Simulation summary

At the HSE06 on r2SCAN geometries level, an O atom (of a hydroxyl; neighbours Ga at 1.92 Å (which has 4 O), Zn at 1.96 Å (4 O), Zn at 2.39 Å (5 O); H at 0.974 Å; 0.97 Å from the defect) at interstitial H (charge +1; as a hydroxyl; nearest metals Zn at 2.3 Å, Ga at 2.4 Å, Zn at 2.8 Å, Zn at 2.9 Å and Zn at 3.1 Å) in InGaZnO₄ (amorphous, low density, 5.53 g/cm³) (remark: such values missed their lab check; a learned potential made the glass; the sign means little, as η is near 1) shows a NQCC C_Q for ¹⁷O of -6.26 MHz and an electric-field-gradient (EFG) asymmetry η of 0.92.

According to LAK on r2SCAN geometries, an O atom (bonded to 2 In and 2 Ga at 1.88 to 2.39 Å) in amorphous In-Ga-O with In:Ga = 1:2 (defect-free, melt-quenched sample 1) (remark: such values missed their lab check; a learned potential made the glass) has a NQCC C_Q for ¹⁷O of -2.63 MHz.

At the HSE06 on r2SCAN geometries level, an O atom (neighbours Zn at 1.93 Å (which has 4 O), Zn at 1.99 Å (4 O), Zn at 2.06 Å (4 O), In at 2.15 Å (6 O); 2.69 Å from the defect) at interstitial H (charge -1; as H on metal; nearest metals Zn at 1.7 Å, Zn at 1.8 Å, In at 2.8 Å, Zn at 2.9 Å and Zn at 3.1 Å) in amorphous In-Zn oxide (In:Zn = 1:1) (remark: such values missed their lab check; a learned potential made the glass; usually not the lowest form at this charge) shows a NQCC C_Q for ¹⁷O of -2.89 MHz and an electric-field-gradient (EFG) asymmetry η of 0.44.

According to LAK on r2SCAN geometries, an O atom (bonded to 3 Ga at 1.82 to 1.95 Å) (the lower in coupling of 2 such) in amorphous Ga-Zn-O with Ga:Zn = 5:1 (defect-free, melt-quenched sample 1) (remark: such values missed their lab check; a learned potential made the glass) has a NQCC C_Q for ¹⁷O of 5.20 MHz.

According to r2SCAN with semicore states, an O atom (bonded to 1 In and 3 Zn at 1.95 to 2.32 Å) in amorphous In-Zn-O with In:Zn = 1:2 (defect-free, melt-quenched sample 1) (remark: such values missed their lab check; a learned potential made the glass) has a NQCC C_Q for ¹⁷O of -1.90 MHz.

At the HSE06 on r2SCAN geometries level, an O atom (bonded to 1 In, 1 Ga and 2 Zn at 1.88 to 2.53 Å) in amorphous multicomponent oxide with In, Ga and Zn cations in a mole ratio of 5:1:6 (defect-free, melt-quenched sample 3) (remark: such values missed their lab check; a learned potential made the glass) shows a NQCC C_Q for ¹⁷O of 3.38 MHz.

At the DFT-r2SCAN level, an O atom (bonded to 3 Ga; 3.81 Å from the defect) at an O vacancy (charge +2; the missing O was bonded to 3 Ga; nearest metals Ga at 2.1 Å, Ga at 2.4 Å, Ga at 3.0 Å, Ga at 3.2 Å and Ga at 3.5 Å) in non-crystalline Ga₂O₃ (remark: such values missed their lab check; a learned potential made the glass; the structure isn't a minimum in HSE06; includes a lasting rearrangement of the glass) shows a NQCC C_Q for ¹⁷O of 6.10 MHz and an electric-field-gradient (EFG) asymmetry η of 0.11.

According to LAK on r2SCAN geometries, an O atom (bonded to 3 In and 1 Ga at 2.05 to 2.24 Å) in amorphous In-Ga-O with In:Ga = 2:1 (defect-free, melt-quenched sample 1) (remark: such values missed their lab check; a learned potential made the glass) has a NQCC C_Q for ¹⁷O of -1.82 MHz.

According to LAK on r2SCAN geometries, an O atom (bonded to 2 In, 1 Ga and 1 Zn at 1.98 to 2.15 Å) in amorphous multicomponent oxide with In, Ga and Zn cations in a mole ratio of 4:1:1 (defect-free, melt-quenched sample 4) (remark: such values missed their lab check; a learned potential made the glass) has a NQCC C_Q for ¹⁷O of -2.66 MHz.

According to HSE06 on r2SCAN geometries, an O atom (bonded to 1 In, 1 Ga and 1 Zn; 2.98 Å from the defect) at an O vacancy (charge 0; the missing O was bonded to 2 In and 1 Zn; nearest metals In at 2.0 Å, Zn at 2.1 Å, In at 2.6 Å, In at 2.7 Å and Ga at 3.4 Å) in amorphous multicomponent oxide with In, Ga and Zn cations in a mole ratio of 3:1:1 (remark: such values missed their lab check; a learned potential made the glass; it may ionize in a larger cell) has a NQCC C_Q for ¹⁷O of -3.08 MHz.

According to LAK on r2SCAN geometries, an O atom (bonded to 3 In and 1 Zn; 3.51 Å from the defect) at interstitial H (charge +1; as a hydroxyl; nearest metals In at 2.6 Å, In at 2.7 Å, In at 2.7 Å, Zn at 2.8 Å and Ga at 3.2 Å) in amorphous multicomponent oxide with In, Ga and Zn cations in a mole ratio of 2:1:1 (remark: such values missed their lab check; a learned potential made the glass) has a NQCC C_Q for ¹⁷O of 2.69 MHz.

According to DFT-r2SCAN, an O atom (bonded to 2 In and 1 Ga at 1.83 to 2.16 Å) (the lower in coupling of 2 such) in amorphous In-Ga-O with In:Ga = 3:1 (defect-free, melt-quenched sample 4) (remark: such values missed their lab check; a learned potential made the glass) has a NQCC C_Q for ¹⁷O of 3.99 MHz and an electric-field-gradient (EFG) asymmetry η of 0.50.